crystal & space group & case & method & remark & phonon-scattering resonance frequency f$_{res}$ [THz] \\
\hline
B1 N1 & F$\bar{4}$3m & substitutional As impurity at the B site, charge-neutral & r2SCAN + T-matrix & not checked against measurements & 6.7 \\
hexagonal GaN & - & substitutional Hf impurity at the Ga site, net charge +1 e & HSE06 (partly with r2SCAN force constants) + T-matrix & not checked against measurements; the defect's scattering is probably a little low; a weak resonance can come from the cell's size; from a small supercell, whose images affect the defect strongly & 3.0 \\
MgO & Fm-3m & As on Mg's site, charge +1 & HSE06 (partly with r2SCAN force constants) + T-matrix & not checked against measurements; the defect's scattering is probably a little low; a weak resonance can come from the cell's size & 4.0 \\
zinc-blende AlP & - & P vacancy, net charge +1 e & r2SCAN + T-matrix & not checked against measurements; the defect's scattering is probably a little low; a weak resonance can come from the cell's size; a lower structure may have been missed; this charge state may not be the stable one; rough, as an atom is too loosely held to be harmonic & 2.1 \\
Ga1 In1 O4 Zn1 & R3m & interstitial Fe atom, modeled as ordered, net defect charge +3 e, N↑ − N↓ = 5 & PBEsol (partly with r2SCAN force constants) + T-matrix & not checked against measurements; the defect's scattering is probably a little low; a weak resonance can come from the cell's size; leaves out scattering by the defect's spin or reorientation; the real, disordered material conducts heat much less well & 1.5 \\
cubic GaAs & - & interstitial N atom, net charge -1 e & r2SCAN + T-matrix & not checked against measurements; the defect's scattering is probably a little low; a weak resonance can come from the cell's size; rough, as an atom is too loosely held to be harmonic & 1.3 \\
zinc-blende AlAs & - & interstitial H atom, net charge +1 e & r2SCAN + T-matrix & not checked against measurements; the defect's scattering is probably a little low; a weak resonance can come from the cell's size; rough, as an atom is too loosely held to be harmonic & 1.8 \\
zinc-blende GaSb & F$\bar{4}$3m & substitutional H impurity at the Sb site, -2 charge state, H relaxes to an interstitial-like position next to the vacated site & HSE06 (partly with r2SCAN force constants) + T-matrix & not checked against measurements; the defect's scattering is probably a little low; a weak resonance can come from the cell's size; from a small supercell, whose images affect the defect strongly; rough, as an atom is too loosely held to be harmonic & 1.1 \\
wurtzite AlN & P63mc & interstitial Fe, neutral, 2 unpaired electrons & HSE06 (partly with r2SCAN force constants) + T-matrix & not checked against measurements; leaves out scattering by the defect's spin or reorientation & 4.0 \\
cubic diamond (C) & - & Cd at a substitutional site, net charge -2 e & PBEsol (partly with r2SCAN force constants) + T-matrix & not checked against measurements; from a small supercell, whose images affect the defect strongly & 5.8 \\
α-Al$_{2}$O$_{3}$ & R$\bar{3}$c & substitutional As impurity at the Al site, net charge -2, off-centre As in the optimised geometry & PBEsol (partly with r2SCAN force constants) + T-matrix & not checked against measurements; the defect's scattering is probably a little low; a weak resonance can come from the cell's size & 2.9 \\
3C-SiC & - & interstitial As atom, defect charge +1, spin magnetic moment 2 μ$_{B}$ & r2SCAN + T-matrix & not checked against measurements; the defect's scattering is probably a little low; a weak resonance can come from the cell's size; leaves out scattering by the defect's spin or reorientation & 4.8 \\
diamond cubic Si & - & interstitial B atom, net charge +1 e & HSE06 (partly with r2SCAN force constants) + T-matrix & not checked against measurements; from a small supercell, whose images affect the defect strongly & 7.5 \\
cubic BAs & - & substitutional Y impurity at the B site, uncharged defect, yttrium relaxed away from the ideal site, effectively an interstitial with an adjacent vacancy & r2SCAN + T-matrix & not checked against measurements & 2.6 \\
β-Si$_{3}$N$_{4}$ & - & substitutional P impurity at the N site, N(6h) site, q = 0, P relaxed off-center & r2SCAN + T-matrix & not checked against measurements; this method makes the pure crystal's conductivity far too high & 4.8 \\
diamond-cubic Ge & Fd-3m & Ta on Ge's site, charge -1, 2 unpaired electrons & HSE06 (partly with r2SCAN force constants) + T-matrix & not checked against measurements; leaves out scattering by the defect's spin or reorientation; from a small supercell, whose images affect the defect strongly & 1.7 \\
monoclinic HfO$_{2}$ & P2$_{1}$/c & substitutional Si impurity at the Hf site, neutral, Si relaxed off-center & PBEsol (partly with r2SCAN force constants) + T-matrix & not checked against measurements; the host's anharmonic force constants fit less well than usual; rough, as an atom is too loosely held to be harmonic & 0.77 \\
bromellite (BeO) & - & substitutional S impurity at the O site, charge-neutral & PBEsol (partly with r2SCAN force constants) + T-matrix & not checked against measurements & 7.8 \\
zinc-blende InP & F-43m & F on P's site, charge +2, F relaxed off the site & PBEsol (partly with r2SCAN force constants) + T-matrix & not checked against measurements; the defect's scattering is probably a little low; a weak resonance can come from the cell's size; rough, as an atom is too loosely held to be harmonic & 0.97 \\
c-BP & - & substitutional F impurity at the P site, off-site F, q = +1, total spin moment 1 μ$_{B}$ & r2SCAN + T-matrix & not checked against measurements; leaves out scattering by the defect's spin or reorientation & 4.3 \\
bixbyite In$_{2}$O$_{3}$ & Ia$\bar{3}$ & substitutional La impurity at the In site, In site with C2 symmetry, neutral charge state & PBEsol (partly with r2SCAN force constants) + T-matrix & not checked against measurements & 2.1 \\
zinc-blende GeSi & F$\bar{4}$3m & interstitial H atom, modeled as ordered, charge state q = +1 & r2SCAN + T-matrix & not checked against measurements; the real, disordered material conducts heat much less well; rough, as an atom is too loosely held to be harmonic & 2.4 \\
rutile SnO2 & P42/mnm & Zr on Sn's site, neutral & PBEsol (partly with r2SCAN force constants) + T-matrix & not checked against measurements & 2.5 \\
cubic GaP & - & interstitial Cu atom, net charge +1 e & HSE06 (partly with r2SCAN force constants) + T-matrix & not checked against measurements; the defect's scattering is probably a little low; a weak resonance can come from the cell's size & 2.0 \\